Computed values

Compound & Space group & System & Theory & Remark & Result \\
\hline
Ge-doped Pbcn HfO$_2$ (18.8 cat.% Ge) & - & stress-free, one quasi-random Hf26Ge6O64 cell & r2SCAN+rVV10 & - & mean Ge charge state from Bader partitioning, positive for electron loss 2.55 e; mean Hf charge state from Bader partitioning, positive for electron loss 2.73 e; mean O charge state from Bader partitioning, positive for electron loss -1.35 e \\
amorphous In-Zn oxide (In:Zn = 2:1) & - & O atom (neighbours Zn at 1.86 Å (which has 4 O), In at 2.04 Å (5 O), In at 2.13 Å (6 O); 2.33 Å from the defect) at an O vacancy holding two H (charge +1; as two H on metals; the missing O was bonded to 3 In and 1 Zn; nearest metals In at 2.2 Å, In at 2.2 Å, In at 2.5 Å, Zn at 2.6 Å and In at 3.3 Å) & r2SCAN & a learned potential made the glass; the structure isn't a minimum in HSE06; this form is never the stable one in HSE06 & ¹⁷O Fermi contact term -34.9 MHz; smallest-magnitude principal component of the oxygen-17 hyperfine interaction -13.4 MHz; ¹⁷O hyperfine tensor eigenvalue of second-largest magnitude -14.3 MHz; largest-magnitude principal component of the oxygen-17 hyperfine interaction -77.1 MHz \\
In-Ga-Zn oxide (amorphous, 3:1:1 metal atomic ratio) & - & In atom (bonded to 5 O; 2.24 Å from the defect) at an O vacancy (charge +2; the missing O was bonded to 2 In and 2 Zn; nearest metals In at 2.2 Å, In at 2.3 Å, Zn at 2.4 Å, Zn at 2.8 Å and Zn at 3.0 Å) & LAK on r2SCAN geometries & such values missed their lab check, which had only other elements; a learned potential made the glass; the sign means little, as η is near 1 & ¹¹⁵In quadrupolar coupling constant C_Q -383 MHz \\
polar Pca2₁ ZrO$_2$ with cation-site Al and anion-site F fractions of 3.12% and 1.56% respectively & - & stress-free, one quasi-random Zr31AlO63F cell, uniform polarization reversal with oxygen crossing the cation planes, through Pbcm & r2SCAN+rVV10 & this method missed its lab check; real films switch at far lower fields & forward intrinsic coercive field (maximum-slope estimate from the switching path) 12.4 MV/cm; intrinsic E$_c$ from the steepest slope of the path (backward) 12.4 MV/cm \\
reaction GeCl$_3$(OCH$_2$CF$_3$)(g) + e⁻ → GeCl$_2$(OCH$_2$CF$_3$)⁻(g) + Cl(g) & - & - & ωB97M-V//ωB97X-D3(BJ) & not checked against measurements & thermodynamic threshold (T = 0 K) -0.16 eV \\
Pt (platinum) & Fm$\bar{3}$m & Cu impurity on the (111) surface, unreconstructed, with the B step (close-packed, with a triangular microfacet), on the vicinal (332) surface with terraces 12.8 Å wide, one Cu per 8.3 Å of step, with Cu as an adatom on the terrace, in an fcc hollow & PBEsol & converged only to about 0.04 eV & ΔΦ relative to the clean surface -0.52 eV \\
bond scission in Ta(CH$_3$OH)(CH$_3$O)N* to give Ta(CH$_3$O)N* and CH$_3$OH* on the N-terminated ε-TaN(10$\bar{1}$1) slab & - & - & r2SCAN+rVV10//rev-vdW-DF2 & this method puts whole depositions too far uphill & ΔE of reaction with adsorbates at infinite separation -0.04 eV \\
methylated amorphous SiO2 (a model of SiOCH), with 2.8 Si-CH3 and 1.4 OH per nm² & - & reaction OH* + tBuCOOH → O2CtBu* + H2O (tBuCOOH = pivalic acid), 1.45 nm² cell, gas at 10 Pa & transition-state theory on r2SCAN+rVV10 & this method missed its lab check on sticking probabilities; one patch of a glass that a learned potential made; the slab may have a lower form & common logarithm of the net per-site reaction rate in s⁻¹ at 150 °C, competition from other reactions ignored -3.6; common logarithm of the net per-site reaction rate in s⁻¹ at 250 °C, competition from other reactions ignored -3.2; common logarithm of the net per-site reaction rate in s⁻¹ at 350 °C, competition from other reactions ignored -2.9; common logarithm of the net per-site reaction rate in s⁻¹ at 450 °C, competition from other reactions ignored -2.6 \\